When substitutional Sc (Sc_C) in cubic carbon (C) (Fd-3m, No. 227) (charge 0, spin 1/2, about Cs symmetry, nucleus: C with 4 C at 1.52 to 1.55 Å, 2.25 Å from the atom with the most spin, mean of 2 alike) is calculated with r²SCAN on HSE06 geometries (remark: in a test radical the isotropic part was over 25% off the all-electron value), the isotropic ¹³C hyperfine coupling a is 22.6 MHz and the axial ¹³C hyperfine coupling b (A∥ = a + 2b) is 2.89 MHz.

When the decomposition of surface-bound MoCl4 to surface-bound MoCl3 and Cl on Mo(321) with 7.2 coadsorbed CO per nm² (supercell area of 1.11 nm²) is calculated with r²SCAN+rVV10//rev-vdW-DF2 (remark: the same calculation in rev-vdW-DF2 missed its lab check on clean surfaces' barriers; the layer rearranges into a higher form than its reference, and a lower one may exist; only an estimate, as no saddle converged; further bonds break past the saddle), the activation barrier from the adsorbed reactant is 0.79 eV, the energy of the transition state relative to the gas-phase reactant is -3.01 eV and the energy of the transition state less that on the clean surface, both relative to the gas is 3.15 eV.

When the reaction O-H* + O-InEt2* → (O)2InEt* + C2H6 (later ligand exchange; following O-H* + InEt3 → O-InEt2* + C2H6; the grafted In is bonded to one O and one OH of the surface) on amorphous SiO2 with 4.1 × 10¹⁴ OH groups/cm² (cell area 1.45 nm²) is calculated with r²SCAN+rVV10 (remark: one patch of a glass that a learned potential made), the calculated gap of the thin slab with its surface states (before the step) is 4.64 eV and the calculated gap of the thin slab with its surface states (after the step, with any gaseous product gone) is 5.26 eV.

When an In atom (neighbours O at 2.14, 2.16, 2.20, 2.23 and 2.25 Å; H at 1.90 Å; nearest metal Zn at 3.00 Å; 1.9 Å from the defect) at an O vacancy holding one H (charge +1; as H on metal; the missing O was bonded to 2 In and 2 Zn; nearest metals Zn at 1.9 Å, In at 2.0 Å, Zn at 2.3 Å, In at 2.4 Å and Zn at 3.3 Å) in amorphous In-Zn oxide (In:Zn = 1:2) is calculated with r2SCAN (remark: such values missed their lab check, which had only other elements; a learned potential made the glass), the quadrupole coupling C_Q of ¹¹⁵In is -69 MHz and the field-gradient asymmetry η is 0.67.

We ran r2SCAN on an In atom (bonded to 6 O; 3.72 Å from the defect) at an O vacancy with one H 3.6 Å away (charge -1; as H on metal; the missing O was bonded to 2 In, 1 Ga and 1 Zn; the metals nearest to the vacant site are Zn at 1.8 Å, In at 1.8 Å, Zn at 2.5 Å, In at 2.7 Å and In at 3.5 Å) in amorphous In-Ga-Zn oxide (In:Ga:Zn = 4:1:1) (remark: not checked against measurements; a learned potential made the glass; it may ionize in a larger cell; metals trap two of the electrons, and in HSE06 such forms are almost never as stable as charge +1; without the cell's charged background, about 0.2 eV higher per unit of positive charge; with the core hole its sign may differ) and found that its initial-state In 1s binding-energy shift (relative to its element's mean in the defect-free film) is -0.16 eV and its initial-state In 1s binding-energy shift (relative to the same atom without the defect) is 0.07 eV.

When the reaction Ge-H* + Si2Cl6 → Ge-Si(SiCl3)Cl2* + HCl (ligand exchange on a hydrogen-ended surface; SiCl3 = trichlorosilyl) on H-covered Ge(100)-(2×1) at 1 ML (one H per dimer atom) (1.28 nm² supercell) is calculated with r²SCAN+rVV10 (remark: not checked against measurements), the activation barrier (from the adsorbed state) is 1.68 eV, the transition-state energy (relative to the separated reactants) is 1.18 eV, the reverse barrier (from the adsorbed products) is 1.08 eV and the overall barrier (largest rise from any state to a later one, desorption included) is 1.68 eV.

We ran r2SCAN on a 180° domain wall on the (100) plane of Pca2_1 HfO2 (tetragonal pattern retained, half-cell shift of the polar layers, εa = -1.5% and εb = 0% normal to the polar axis) (remark: not checked against measurements; the saddle didn't converge) and found that its barrier for the whole wall to move one step (with oxygen staying in its cation tetrahedron) is 9.7 mJ/m².

We ran r²SCAN ΔSCF on HSE06 geometries on an O atom (bonded to 2 Si at 1.56 to 1.71 Å with an angle of 144°; 2.3 Å from the defect's centre; 4.7 Å into the amorphous SiO2 from the interface at the N face (000-1) of GaN) at an O vacancy (charge +2; 4.1 Å into the amorphous SiO2 from the interface at the N face (000-1) of GaN) in a stack of GaN/SiO2 heterostructure formed on the polar surfaces of GaN (remark: atoms' shifts narrowly missed their lab check; one small model of the interface; a final state kept from drawing electrons into an empty level) and found that its core-level O 1s binding-energy shift (relative to the same atom without the defect) is 2.96 eV.

When substitutional P on the Se site (P_Se) in cubic Zn3MgSe4 (P-43m, No. 215) (ordered phase of the alloy) is calculated with DD-RSH-CAM (remark: this method missed its lab check on levels), the zero phonon line (electron capture at charge 0) is 2.26 eV, the relaxation energy (electron capture at charge 0) is 0.53 eV, the mean phonon energy (electron capture at charge 0) is 32 meV, the lower bound on the Huang Rhys factor (electron capture at charge 0) is 16.8, the classical barrier to nonradiative capture (electron capture at charge 0) is 1.41 eV and the emission peak if radiative (electron capture at charge 0) is 1.73 eV.

When CH2C adsorbed on the Ir(111) surface precovered with 3.9 × 10^14 C atoms/cm² (supercell area of 1.03 nm²) is calculated with optB88-vdW//rev-vdW-DF2 (remark: the same calculation in rev-vdW-DF2 missed its lab check on clean surfaces; the search may have missed a lower arrangement of the layer), the formation energy (against CH4(g) and H2(g)) is 1.90 eV and the change in adsorption energy from the clean surface (positive if weaker) is 0.47 eV.

When an O atom (bonded to 3 In and 1 Zn; 2.82 Å from the defect) at an O vacancy (charge +2; the missing O was bonded to 3 In and 1 Zn; nearest metals In at 2.0 Å, Zn at 2.4 Å, In at 2.5 Å, In at 2.6 Å and Zn at 3.2 Å) in amorphous In-Zn-O with In:Zn = 2:1 is calculated with r2SCAN (remark: not checked against measurements; a learned potential made the glass; without the cell's charged background, about 0.2 eV higher per unit of positive charge; with the core hole its sign may differ), the initial-state O 1s binding-energy shift (relative to its element's mean in the defect-free film) is 0.07 eV and the initial-state O 1s binding-energy shift (relative to the same atom without the defect) is 0.33 eV.

When the reaction O-H* + Zr(NMe2)4 → O-Zr(NMe2)3* + HNMe2 (first ligand exchange) on α-Al2O3(0001), chlorinated, 5.1 terminal Cl plus 5.1 bridging OH per nm² (1.37 nm² supercell) is calculated with ωB97M-V//r²SCAN+rVV10 (remark: not checked against measurements), the adsorption energy before reaction (negative if bound) is -1.48 eV, the reaction energy (from the separated reactants to the separated products, at the best site found) is -1.25 eV and the reaction energy (from the separated reactants to the adsorbed products, before desorption) is 0.66 eV.

When an O atom (bonded to 4 In; 3.40 Å from the defect) at interstitial H (charge +1; as a hydroxyl; nearest metals In at 2.3 Å, In at 2.5 Å, In at 2.8 Å, In at 2.8 Å and In at 2.8 Å) in amorphous In-Ga-O with In:Ga = 2:1 is calculated with r2SCAN (remark: such values missed their lab check; a learned potential made the glass), the quadrupole coupling C_Q of ¹⁷O is -1.36 MHz and the field-gradient asymmetry η is 0.39.

When an O vacancy near the interface of orthorhombic Hf0.5Zr0.5O2(100) on amorphous Al2O3 (2.3 Å into the amorphous Al2O3 from interface 1, at a site bonded to 3 Al, Fermi level at the VBM of orthorhombic Hf0.5Zr0.5O2, against O2 molecules) is calculated with r2SCAN (remark: one site in one model; a lower structure may be missing; not checked against measurements), the formation energy (charge +2) is 0.23 eV.

We ran r2SCAN on an ordered alloy with oxygen at a site fraction x = 1/8 on the nitrogen sublattice of titanium(III) nitride (TiN) (Fm-3m, No. 225) (neutral Ti8N7O cell of symmetry Fm-3m, in tension along [100], other stresses relaxed) and found that its transverse strain (along [010], at 1% tensile strain) is -0.2 %, its transverse strain (along [010], at 2.5% tensile strain) is -0.4 %, its transverse strain (along [010], at 5% tensile strain) is -0.9 %, its transverse strain (along [010], at 7.5% tensile strain) is -1.3 %, its transverse strain (along [010], at 10% tensile strain) is -1.6 % and its transverse strain (along [010], at 11.2% tensile strain) is -1.8 %.

We ran r2SCAN on an In atom (bonded to 6 O; 3.95 Å from the defect) at an O vacancy (charge 0; the missing O was bonded to 1 In and 2 Ga; nearest metals Ga at 1.3 Å, In at 1.9 Å, Ga at 2.0 Å, Zn at 3.3 Å and Ga at 3.4 Å) in amorphous In-Ga-Zn oxide (In:Ga:Zn = 1:4:1) (remark: not checked against measurements; a learned potential made the glass; with the core hole its sign may differ) and found that its initial-state In 1s binding-energy shift (relative to its element's mean in the defect-free film) is -0.12 eV and its initial-state In 1s binding-energy shift (relative to the same atom without the defect) is -0.01 eV.

We ran ωB97M-V//r²SCAN+rVV10 on the ligand transfer F* + Si(CH3)3(NMe2) → NMe2* + SiF(CH3)3, which hands NMe2 to a top Zr atom (originally bonded to 5 F and 3 O) on F-covered monoclinic ZrO2(-111), 18.0 F atoms/nm² (1.33 nm² supercell) (remark: not checked against measurements; the starting site has a lower form; the surface is metastable, as it has a lower form) and found that its reaction energy (from the separated reactants to the separated products, in the surface's lowest form found) is -0.07 eV.

We ran HSE06 on C on O's site in hexagonal La2O3 (P-3m1) (net spin 1 μB at charge +5 and 0 μB at charge +4, in a metastable form at charge +4) (remark: one charge is never the lowest (negative U); an unsure charge correction; such values missed their lab check) and found that its relaxation energy (charge +5, from the geometry of charge +4) is 1.66 eV, its Huang Rhys factor (charge +5, from the geometry of charge +4) is 42, its effective phonon energy (charge +5, along the +5/+4 configuration coordinate) is 37 meV, its relaxation energy (charge +4, from the geometry of charge +5) is 1.46 eV, its Huang Rhys factor (charge +4, from the geometry of charge +5) is 35 and its effective phonon energy (charge +4, along the +5/+4 configuration coordinate) is 39 meV.

We ran LAK on r²SCAN geometries on carbon-doped AlSb (F-43m) with a dopant concentration of 2.7×10²⁰ atoms/cm³ (1.56% of the antimony replaced) (without spin-orbit coupling, r2SCAN+rVV10 cell size and shape kept as before doping, periodically spaced neutral dopants) (remark: not checked against measurements) and found that its shift of the valence band edge on doping (aligned at the host's cores) is 0.028 eV, its spectral weight kept by the valence band edge is 98 %, its share of the valence band edge on C is 0.5 %, its shift of the conduction band edge on doping (aligned at the host's cores) is -0.015 eV, its spectral weight kept by the conduction band edge is 69 % and its share of the conduction band edge on C is 3.8 %.

When the reaction HI(g) → I(surface) + 1/2 H2(g) on clean (2×2) adatom-reconstructed Si(111) surface, with rest atoms, after uptake of 10.4 I atoms/nm² (1.53 nm² supercell) is calculated with rev-vdW-DF2//r²SCAN+rVV10 (remark: r2SCAN+rVV10 missed its lab check on metals; a rebuilt layer, which a real surface needn't reach), the mean reaction energy (from zero up to this coverage) is -1.18 eV.

When a random atom in amorphous InGaZnO4 cooled from the melt at 3 K/ps (no defects) is calculated with r²SCAN ΔSCF (remark: not checked against measurements; a learned potential made the glass), the core-level O 1s binding-energy shift (relative to its element's mean in the defect-free film, mean over the 5 sites where it's bonded to 2 In, 1 Ga and 1 Zn) is -0.12 eV, the core-level O 1s binding-energy shift (relative to its element's mean in the defect-free film, mean over the 3 sites where it's bonded to 2 In and 2 Zn) is -0.41 eV and the core-level O 1s binding-energy shift (relative to its element's mean in the defect-free film, mean over the 3 sites where it's bonded to 3 In and 1 Zn) is -0.20 eV.

We ran r²SCAN ΔSCF on r²SCAN+rVV10 geometries on a C atom (in C9H24NO3Si, which has no bond to the surface; bonded to 2 H, O and C; 4.1 Å above the adsorbate-free surface's top heavy atom; one of 2 alike) of reacted (3-aminopropyl)triethoxysilane (turned into C9H24NO3Si (with H from the slab, with no bond to the surface)) on Ru(0001) fully covered with fcc-site H (adsorbed at a surface density of 0.63 × 10¹⁴ per cm²) (remark: not checked against measurements; other products may be lower; the hole is probably overscreened in this small cell) and found that its core-level C 1s binding-energy shift (relative to C bonded to 2 H, O and C in gaseous APTES, after adding the adsorbate-free surface's work function) is 0.33 eV.

We ran PBE0-D3(BJ) on the gas-phase reaction Rh(Me-amd)(CO)2 + NH3 → Rh(NH2)(CO)2 + HMe-amd (Me-amd: N,N'-dimethylacetamidinato) (remark: not checked against measurements) and found that its reaction entropy at 298 K and 1 bar is 39 J/(mol K).

When a Ga atom (neighbours O at 1.90, 1.91 and 1.97 Å; nearest metal Zn at 2.87 Å; 4.04 Å from the defect) with the most spin in its sphere at an O vacancy holding one H (charge 0; as H on metal; the missing O was bonded to 2 Ga and 1 Zn; nearest metals Ga at 1.8 Å, Ga at 1.8 Å, Zn at 2.2 Å, Ga at 3.0 Å and Zn at 3.1 Å) in amorphous Ga-Zn oxide (Ga:Zn = 2:1) is calculated with LAK on r²SCAN geometries (remark: a learned potential made the glass; this form is never the stable one in HSE06), the net s spin on the atom (in its PAW sphere) is 0.213 electrons, the net p spin on the atom (in its PAW sphere) is 0.125 electrons and the net d spin on the atom (in its PAW sphere) is -0.006 electrons.

When an F atom (in F3Si; bonded to Si, and to Si of the surface) of reacted SiF4 (split into F3Si (on N and Si) and F (on Si)) on bare β-Si3N4(0001) (coverage 0.67 per nm²) is calculated with HSE06 ΔSCF on r²SCAN+rVV10 geometries (remark: its lab check passed, but had no case like this; the surface is metastable, as it has a lower form; other products may be lower), the core-level F 1s binding energy (from the vacuum level of the adsorbate-free surface, calibrated to one measured line) is 694.69 eV.

When a surface Zn atom (bonded to 4 O; 1.2 Å below the adsorbate-free surface's top heavy atom; one of 4 alike) beside reacted Si2Cl6 (split into Cl5Si2 (on O) and Cl (on Zn)) on hydroxylated wurtzite ZnO(0001), with 5.6 bridging OH per nm² (coverage 0.92 per nm²) is calculated with r²SCAN ΔSCF on r²SCAN+rVV10 geometries (remark: its lab check passed, but had no case like this; the slab has an unscreened polarization field; other products may be lower), the final-state (screening) part of the Zn 2p3/2 shift (relative to the substrate's own line) is 0.16 eV.

When the aqueous cleavage of the Hf-O bond of HfF3-OHf(OH)3 (a cluster model of HfO2) by HF with H3O⁺ (3 further explicit waters, etchant at 1 mol/L, its parts already together, a path on which the metal first binds the new group) is calculated with LC-ωPBE-D3(BJ)/SMD//B3LYP-D4 (remark: this method missed its lab check; the metal has fewer neighbors than in many solids, so may react far more easily than its film; the metal may hold too few waters; ωB97M-V's barriers on metals are below measured ones; forms with a further bridge, which can be much lower, were left out), the Gibbs energy barrier at 25 °C (largest rise from the reactants or any minimum reached first) is 48.1 kJ/mol and the log10 of the Eyring rate per bond in s⁻¹ (25 °C, 1 mol/L of preassociated etchant) is 4.4.

When an O vacancy near the a-Al2O3/monolayer-MoS2 interface (Al2O3 (amorphous), 5.3 Å in from interface 2, site with aluminum coordination 3, μe at the valence band top of MoS2 (monolayer), energy referred to O2 molecules) is calculated with HSE06+D3(BJ) (remark: one site in one model; a nearby site is lower; a lower state of another sort isn't counted; not converged with the cell's size; a lower structure may be missing; not checked against measurements), the formation energy (charge +2) is 1.11 eV.

We ran r²SCAN+rVV10 on one Ar atom in amorphous HfAl2O5 (at one cell's bottleneck, in a ring of 4 Al, 1 Hf and 5 O atoms, centred 1.84 Å from the nearest atom of the undisturbed glass, closest contact Ar to O 2.38 Å) (remark: a learned potential made the glass) and found that its length of the hop over the barrier is 4.2 Å, its largest net move of an atom of the glass in the hop over the barrier is 1.3 Å, its barrier of that single hop from its shallower side (at coarser settings) is 1.17 eV and its barrier of that single hop from its deeper side (at coarser settings) is 2.14 eV.

We ran r²SCAN on HSE06 geometries on the complex formed by substitutional Mg on the Si site and substitutional B on the Si site (Mg_Si–B_Si) in 4H-carborundum (S = 1 defect in 4H, Q = +1, occupying two Si_k sites, ~C1 symmetry) (remark: such values missed their lab check; not corrected for spin contamination) and found that its zero-field splitting D (spin-spin part only) is 1547 MHz and its size of the zero-field splitting E (spin-spin part only) is 210 MHz.

We ran optB88-vdW on rev-vdW-DF2 geometries on an ordered monolayer of the carboxylic acid C9H18O2 (R-COOH → RCOO* + ½ H2, R = octyl) on pristine (111) facet of Al (areal density 4.15 nm⁻², 2-molecule supercell) (remark: this kind of calculation missed its lab check; such changes were mostly too negative; noisy by about 0.05 eV; a thicker slab binds a little more weakly) and found that its change in work function on coating is -1.61 eV.

We ran RPBE on rescaled r²SCAN geometries on a free-standing [001] nanowire (d = 0.45 nm) of orthorhombic titanium disilicide (TiSi2) (Cmcm, No. 63) (modeled as a periodic TiSi3 cell of 4 atoms) (remark: not checked against measurements; partly reconstructed from the ideal cut) and found that its excess energy over the bulk crystal (0 K, surplus atoms referred to diamond Si) is 1.517 eV/atom and its excess energy per nominal surface area (0 K, surplus atoms referred to diamond Si) is 1.89 J/m².